Calculated properties

At the PBEsol level, BiInO3 in R-3 shows a direction-averaged optical dielectric constant of 6.364, a polarization-averaged long-wavelength refractive index of 2.523 and a ne − no of -0.076.